crystal; space group; system; measured; theory; computed band gap [eV]
Rb2LiVS4(010); Fddd; film 16.3 angstroms in thickness; -; r²SCAN; 1.25
ZrAu2Ga; Fm-3m; -; -; HISS; 0.00
dicalcium manganate (Ca2MnO4); -; (010) thin film, thickness ≈ 14 Å, indices referred to the ordered cell, Mg substituted for the outermost Ca; -; PBEsol+DMFT; 1.64
Ir3Zn2(10-11); R-3m; film 9.4 angstroms in thickness; -; PBEsol; 0.00
Au3Cu(0001); P63/mmc; film 11.7 angstroms in thickness; bulk Au3Cu (ordered L1_2, Pm-3m): band gap 0 eV (metallic, no gap); r²SCAN+SOC; 0.00
Ag2TeS2Se; Cmc21; -; -; HISS; 2.38
calcium squarate (CaC4O4); I41/amd; (110) surface plane, film 9.7 angstroms in thickness; -; HSE06; 5.00
Co2Cu2Al; R-3m; -; -; PBEsol; 0.00
Ag3Te2(101); P-421m; film 8.3 angstroms in thickness; -; r²SCAN; 0.00
In3Ga5Se4S4; Pm; sheet, 1 layer; -; r²SCAN+D3(BJ); 2.19
MgZnGaPN4; Pc; -; -; DD-r²SCANH+SOC; 4.64
Mg3Au2Ag2(10-11); R-3m; film 11.7 angstroms in thickness; -; HSE06; 0.00